Simulation summary

the B3 MgO(110) surface (16.3 Å film) was studied in MS2, where its EA equals 2.39 eV. Measurements on MgO (Fm-3m) find an electron affinity of 0.85 eV.

The (10-10) surface of Ga3AlIn2N6 (P31m) (9.9 Å film) was studied in PBE+D3(BJ), where its EA equals 4.16 eV.

Within rVV10, a two-dimensional (2D) nanosheet of 3R-MoSe2 (4 layers) (remark: doubtful) is found to have an EA of 4.33 eV.

Within r2SCAN+D3(BJ), a sheet of Sb4S3SeTe2 (remark: doubtful) is found to have an EA of 4.39 eV.

Within PBE0@PBE, a two-dimensional (2D) nanosheet of 4H-SnS2 (2 layers) is found to have an EA of 4.71 eV. Measurements on SnS2 (P-3m1) find an electron affinity of 4.16 eV (single crystal, 300 K, slight surface contamination, possible band bending, XPS and IPES).

Within DFT-PBE, the trigonal AuInTe2(11-20) surface (P3m1) (4.6 Å film) is found to have an EA of 3.77 eV.

Within HSE06@PBE, the trigonal Cs2PtC2(11-20) surface (P-3m1) (5.6 Å film) is found to have an EA of 0.61 eV.

A sheet of In2Te5 (Cmc21) (1 layer) was studied in PBE+D3(BJ), where its EA equals 3.89 eV.

Within DFT (r2SCAN), a two-dimensional (2D) nanosheet of BN is found to have an EA of 0.79 eV.

The (11-20) surface of InAlO3 (R3c) (7.7 Å film) was studied in PBE+D3, where its EA equals 4.89 eV.

Within DFT-PBEsol, a sheet of Ga6Se3Te2S (remark: doubtful) is found to have an EA of 3.86 eV.

the orthorhombic BaBiO2Cl(100) surface (Cmcm) (8.7 Å film) was studied in r2SCAN+D3(BJ), where its EA equals 2.68 eV.

Within optB88-vdW, the MgSiO3 ilmenite(11-20) surface (9.4 Å film) is found to have an EA of 3.40 eV.

the rhombohedral NaBiS2(11-20) surface (R-3m) (12.2 Å film) was studied in revPBE+D3(BJ), where its EA equals 2.90 eV.

Within DFT-PBE, the rhombohedral KYS2(11-20) surface (R-3m) (6.1 Å film) is found to have an EA of 2.46 eV.

Within PBE+D3(BJ), a two-dimensional (2D) nanosheet of trigonal MoSSe (P-3m1) (3 layers) (remark: doubtful) is found to have an EA of 4.63 eV.